Simulation summary

DFT-PBEsol predicts that As incorporated on the O sublattice (As_{O}) (next to 3 Ca and 3 Mg) in Ca2MgO3 in P-3m1 (1 in 12) has a calculated largest eigenvalue gap in the neighborhood of the Fermi level of 2.222 eV and a calculated E_LUMO − E_HOMO of 0.000 eV.